Simulation summary

## Si dangling bond (backed by two Si and one O) with added OH near the interface of SiO2 on Si0.75Ge0.25(001) strained to Si, 0.8 Å from interface 2 on the Si0.75Ge0.25 side
HISS results
remark: one site in one model; shallow levels aren't counted; a lower structure may be missing
lowest-energy charge state over the entire Si0.75Ge0.25 bandgap: 0.00 e

## interstitial oxygen near the interface of a HfO2/SiO2 stack on Si0.75Ge0.25(001) strained to the Si lattice, 0.0 Å into the Si0.75Ge0.25 from interface 1, the upper (001) face of Si0.75Ge0.25 against SiO2, bonded to 2 Si at charge 0, bonded to 2 Si at charge -2
HSE results
remark: one site in one model; shallow levels aren't counted; the defect moves or rebonds away from this site
lowest-energy charge state over the entire Si0.75Ge0.25 bandgap: 0.00 e